{"compound": "MoKCs2Br4F2", "space_group": "No. 139", "method": "r2SCAN", "electron effective mass [m0]": 0.99}
{"compound": "Ba2In2O5", "space_group": "C2/m", "method": "r2SCAN", "electron effective mass [m0]": 0.33}
{"compound": "Ge4S2SeTe", "space_group": "P4mm", "method": "r2SCAN", "electron effective mass [m0]": 0.22}
{"compound": "SnRhMnTi", "space_group": "No. 216", "method": "HSE12", "electron effective mass [m0]": 1.89}
{"compound": "B3N2Sb", "space_group": "No. 155", "method": "rev-vdW-DF2", "electron effective mass [m0]": 0.90}
{"compound": "Na2LiRbSeS", "space_group": "No. 44", "method": "r2SCAN", "electron effective mass [m0]": 0.32}
{"compound": "ZnCd2MgS2O2", "space_group": "No. 6", "method": "LDA", "electron effective mass [m0]": 0.16}
{"compound": "HfAg2Rb2S4", "space_group": "No. 21", "method": "HISS+SOC", "electron effective mass [m0]": 0.38}
{"compound": "W4S2TeSe5", "space_group": "Cm", "method": "optB88-vdW", "electron effective mass [m0]": 0.49}
{"compound": "Mg4ZnO5", "space_group": "Immm", "method": "PBEsol", "electron effective mass [m0]": 0.33}
{"compound": "InLiNa4O4", "space_group": "No. 5", "method": "r2SCAN", "electron effective mass [m0]": 0.39}
{"compound": "AlGa3SbP3", "space_group": "No. 6", "method": "LDA", "remark": "doubtful: the gap is so narrow that the bands may be inverted", "electron effective mass [m0]": 0.18}
{"compound": "TaCaNO2", "space_group": "No. 99", "method": "mBJ", "electron effective mass [m0]": 0.72}
{"compound": "Ca2AgCuAs2", "space_group": "P-6m2", "method": "HSE06", "remark": "doubtful", "electron effective mass [m0]": 0.06}
{"compound": "AuCuTlRbI4", "space_group": "No. 5", "method": "r2SCAN+D3(BJ)", "remark": "doubtful", "electron effective mass [m0]": 1.44}
{"compound": "Lu4InGaN6", "space_group": "P2/m", "method": "PBEsol", "remark": "doubtful", "electron effective mass [m0]": 0.32}